Task: estimate the rev-vdW-DF2//r2SCAN+rVV10 result for the etch step (*Si)GeF3 + F2(g) → *SiF + GeF4(g) (F2 breaking the last Ge-Si back bond) on Si(111), with one H on each top Si atom (1.15 nm² cell) (remark: not checked against measurements).
Answer: ΔE (separated reactants → separated products) -5.95 eV

Q: What does ωB97X-D3(BJ) give for gaseous TiCl4(AsH3) (name: (arsine)tetrachlorotitanium)?
A: The net Hirshfeld charge on the Ti atom is 0.34 e, the Hirshfeld charge on each Cl atom is -0.14 e and the Hirshfeld charge on the arsine ligand is 0.23 e.

Task: estimate the scalar-relativistic MP2 result for a neutral Be atom interacting with a neutral Ni atom in vacuum (lowest electronic state found, spin-unrestricted) (remark: unlike r2SCAN's).
Answer: number of excess majority-spin electrons at a distance of 0.6 Å 0.00

Task: estimate the LC-ωPBE-D3(BJ)/SMD//B3LYP-D4 result for aqueous V-O scission with HCl as the etching species (VO(OH)₂-OVO(OH)₂ cluster for V₂O₅) (3 further explicit waters, etchant at 1 mol/L, its parts already together, a path on which the metal first binds the new group) (remark: this method missed its lab check; the change with temperature is unreliable; the metal has fewer neighbors than in many solids, so may react far more easily than its film; the metal may hold too few waters; ωB97M-V's barriers on metals are below measured ones; forms with a further bridge, which can be much lower, were left out).
Answer: base-10 logarithm of the per-bond Eyring rate in s⁻¹ at 80 °C and a pre-associated etchant concentration of 1 mol L⁻¹ 3.4

Task: estimate the HSE06 result for interstitial H near the interface of HfO2 on In-terminated InP(001) (1.5 Å into the InP from interface 2, the lower cation-terminated (001) face of InP against HfO2, bonded to 1 P at charge +1, bonded to 1 P at charge -1) (remark: one site in one model; a charge may be bound only by the small cell; this method missed its lab check).
Answer: spacing of the (q/q−1) and (q+1/q) charge transition levels, U_eff = ε(q/q−1) − ε(q+1/q), at q = 0 -0.27 eV

Task: estimate the PBE0-D3(BJ) on r2SCAN+rVV10 geometries result for the reaction Al-N + HF → Al-F + H-N of one molecule with one Al-N bond in amorphous phase of AlN (mean over 3 typical bonds) (remark: the same calculation in r2SCAN+rVV10 missed its lab check on reaction energies; a learned potential made the glass; the search is unsure in glasses with a metal; many such bonds gave no path; at some sites the attacked bond doesn't fully break).
Answer: product-state energy with the free molecule plus empty glass as the zero of energy (negative = more stable) -0.07 eV

Q: What does r2SCAN give for an O atom (bonded to 3 In and 1 Zn; 3.05 Å from the defect) at interstitial H (charge -1; as a hydroxyl; nearest metals In at 2.4 Å, Zn at 2.5 Å, In at 2.5 Å, In at 2.8 Å and In at 2.9 Å) in amorphous In-Ga-Zn oxide (In:Ga:Zn = 4:1:1) (remark: such values missed their lab check; a learned potential made the glass; metals trap two of the electrons, and in HSE06 such forms are almost never as stable as charge +1; includes a lasting rearrangement of the glass)?
A: The C_Q(¹⁷O) is 1.32 MHz and the asymmetry parameter of the nuclear quadrupole interaction is 0.46.

Q: What does r2SCAN give for N vacancy close to the Si(001)/Si₂N₂O interface (1.7 Å into the amorphous Si2N2O from interface 2, at a site bonded to 3 Si, Fermi level at the VBM of Si, against N2 molecules) (remark: one site in one model; a nearby site is lower; a lower state of another sort isn't counted; not checked against measurements)?
A: The defect formation energy in charge state +1 is 3.23 eV.

Q: What does r2SCAN give for Cu-Al divacancy in Cu2Al3 [P-3m1] (remark: this method missed its lab check on diffusion in compounds; its lowest form is 2 × Cu vacancy plus Cu on Al's site)?
A: The effective formation energy at 300 °C and exact stoichiometry is 0.58 eV.

Task: estimate the r2SCAN result for an O atom (bonded to 1 In, 1 Ga and 1 Zn; 2.78 Å from the defect) at an O vacancy (charge +2; the missing O was bonded to 2 In and 2 Zn; nearest metals In at 2.4 Å, Zn at 2.4 Å, In at 2.4 Å, Zn at 2.5 Å and Zn at 3.2 Å) in amorphous InGaZnO4 (cooled at 270 K/ps) (remark: not checked against measurements; a learned potential made the glass; without the cell's charged background, about 0.2 eV higher per unit of positive charge; with the core hole its sign may differ).
Answer: O 1s binding energy shift without final-state effects, relative to the O average in the defect-free film -0.31 eV and initial-state O 1s core-level shift (CLS) from the same atom's binding energy in the pristine structure 0.10 eV

Task: estimate the scalar-relativistic ωB97M-V result for an isolated pair of neutral Ca and Pt atoms (lowest electronic state found, head-on collision, by centre-of-mass energy) (remark: not checked against measurements).
Answer: minimum internuclear distance at a collision energy of 300 eV 0.853 angstrom, minimum internuclear distance at a collision energy of 1000 eV 0.628 angstrom and minimum internuclear distance at a collision energy of 3000 eV 0.4447 angstrom

Task: estimate the binary-encounter-Bethe (BEB) theory on Hartree-Fock orbitals with an ωB97M-V threshold result for gaseous FeI2(CO)4 (name: tetracarbonyldiiodoiron) (remark: not checked against measurements; Hartree-Fock's electronic state may differ from DFT's).
Answer: peak value of the total electron ionisation cross-section Q_ion 22.3 Å² and electron energy at which the ionization cross section peaks 74 eV

Task: estimate the CCSD(T)//ωB97X-D3(BJ) result for the gas-phase electron–OsI₄ collision process yielding the OsI₃⁺ fragment ion, a neutral I atom and 2 free electrons (remark: not checked against measurements).
Answer: thermodynamic threshold energy at 0 K 9.97 eV

Task: estimate the transition-state theory on ωB97M-V//r2SCAN+rVV10 result for the reaction HCOOH → O2CH* + H* (by O-H scission) on non-crystalline Al₂O₃ with 7.2 surface OH groups per square nanometer (1.11 nm² cell, gas at 10 Pa) (remark: r2SCAN+rVV10 missed its lab check on sticking probabilities; includes a surface proton's move; one patch of a glass that a learned potential made; the slab has a lower form; with estimated vibrations).
Answer: lg(k/s⁻¹) for the reaction starting from the adsorbed state, 250 °C 10.3

Task: estimate the r2SCAN+rVV10 result for a shorted capacitor of tetragonal (P4mm) KNbO3 (001) between Al(001) electrodes (16 cation planes thick, ending in NbO2 below and KO above, fcc Al strained to fit the film, abrupt single-domain model, polarized toward the top interface) (remark: the same calculation in HSE06 missed its lab check; an electrode reconstructed; sensitive to the k-mesh; carriers spilled into the film in r2SCAN+rVV10, so barriers and fields reflect a pinned band edge, not the interface).
Answer: electron injection barrier at the electrode from which the polarization points away -0.42 eV, conduction-band offset from the electrode Fermi level (P toward the interface) -0.34 eV, hole barrier Φh at the interface with negative bound polarization charge 2.39 eV and Φp (P pointing toward the interface) 2.31 eV

Task: estimate the r2SCAN ΔSCF on r2SCAN+rVV10 geometries result for an O atom (in OH; bonded to H, and to 3 Ru of the surface) of reacted atomic O (turned into OH (with H from the slab, on Ru)) on Ru(0001), with a full layer of H in fcc hollows (coverage 0.99 per nm²) (remark: not checked against measurements; other products may be lower).
Answer: XPS chemical shift of O 1s vs. O bonded to 2 H in H₂O(g) (adsorbate-free surface work function added) -3.49 eV, initial-state O 1s binding energy shift (vs. O bound to 2 H in gaseous H₂O, work function of the adsorbate-free surface added) 1.80 eV and screening contribution to the O 1s binding energy shift with respect to O bound to 2 H in gaseous H₂O, with the work function of the adsorbate-free surface added -5.29 eV

Task: estimate the LDA on r2SCAN+rVV10 geometries result for a shorted capacitor of polar (Pca21) Hf0.5Zr0.5O2 (001) between W(110) electrodes (8 cation planes thick, ordered alloy, bcc W strained to fit the film, abrupt single-domain model, polarization counted from cubic fluorite, with Ta in place of all the outermost cations and 1/2 O added for each outermost cation at its top interface, polarized away from the top interface) (remark: the same calculation in HSE06 missed its lab check).
Answer: electron injection barrier at the electrode from which the polarization points away 1.65 eV, conduction-band offset from the electrode Fermi level (P toward the interface) 1.64 eV, hole barrier Φh at the interface with negative bound polarization charge 2.38 eV and Φp (P pointing toward the interface) 2.40 eV

Task: estimate the r2SCAN result for orthorhombic TiSi₂ [Fddd] (C54 structure, axes b < a < c, in tension along [011], other stresses relaxed) (remark: past the first instability in r2SCAN).
Answer: bond length d of the most stretched Si–Si pair at a tensile strain of 12.5% 2.786 angstrom, bond length d of the most stretched Si–Si pair at a tensile strain of 15% 2.846 angstrom, bond length d of the most stretched Si–Si pair at a tensile strain of 17.5% 2.909 angstrom and bond length d of the most stretched Si–Si pair at a tensile strain of 20% 2.972 angstrom

Task: estimate the HISS result for an O vacancy with added S near the interface of amorphous Al2O3 on amorphous InGaZnO4 (0.4 Å into the amorphous Al2O3 from interface 2) (remark: one site in one model; includes a wider rearrangement of the stack; an unsure charge correction; a lower structure may be missing; its depth differs with its charge; not checked against measurements).
Answer: passivation reaction energy (negative if exothermic) exchanging atoms with orthorhombic S8 (Fermi level at mid-gap of amorphous InGaZnO4) -0.10 eV and passivation reaction energy using H₂S as the source and giving off H₂ (negative for exothermic), with EF at mid-gap of amorphous InGaZnO₄ 0.39 eV

Task: estimate the r2SCAN result for Au substituting for Zr in amorphous Ni₅₀Zr₅₀ (mean over sites) (remark: this method missed its lab check; a learned potential made the glass; only 1 site gave a value; sites were chosen for an easy hop of the host's atom).
Answer: relative activation energy for vacancy hopping vs Zr (barrier difference less binding) 0.47 eV

Task: estimate the r2SCAN+rVV10 result for a slab model of the orthorhombic Pca21 ZrO₂ (001) surface (free-standing, 6 cation layers) (polar axis c, with 1 × (NH2⁻ added on the positive face and H⁺ added on the negative face) per 27 Å² cell) (remark: not checked against measurements).
Answer: eff. coordination no., cation layer 1 from the positive-polarization side 5.4, eff. coordination no., cation layer 2 from the positive-polarization side 6.8, eff. coordination no., cation layer 3 from the positive-polarization side 6.7, eff. coordination no., cation layer 4 from the positive-polarization side 6.8, eff. coordination no., cation layer 5 from the positive-polarization side 6.6 and eff. coordination no., cation layer 6 from the positive-polarization side 5.7

Task: estimate the HSE06 result for the B-As pair (B_Si–As_Si) in low quartz (SiO₂) (charge -1, spin 1/2, about C1 symmetry, nucleus: O with 1 B at 1.49 Å and 1 As at 1.77 Å, 1.77 Å from the atom with the most spin) (remark: this charge is never the stable one).
Answer: ¹⁷O principal hyperfine coupling constant (smallest in magnitude) -14.4 MHz, ¹⁷O principal hyperfine coupling constant (middle by magnitude) -15.2 MHz, ¹⁷O A-tensor eigenvalue of largest magnitude -169 MHz and core spin-polarisation contribution to A_iso(¹⁷O) 42.3 MHz

Q: What does CCSD(T)//PBE0-D3(BJ) give for the gas-phase reaction Si(nBu)(NMe2)3 → Si(NMe2)3 + nBu?
A: The enthalpy of bond dissociation at 298 K is 373.8 kJ/mol.

Q: What does r2SCAN+rVV10 give for a rhombohedral-stacked MoSe₂ bilayer in the AbA BcB configuration (sites lettered from the bottom, anions in capitals) (remark: not checked against measurements)?
A: The energy of the valence band top at the Gamma point measured from the vacuum level above is -5.398 eV, the layer 1 character of the valence-band maximum (bottom layer = 1) is 47 %, the layer 2 character of the valence-band maximum (bottom layer = 1) is 53 %, the conduction band minimum at K relative to the top vacuum level is -4.046 eV, the layer 1 contribution to the CBM (layers counted from the bottom) is 100 % and the layer 2 contribution to the CBM (layers counted from the bottom) is 0.00 %.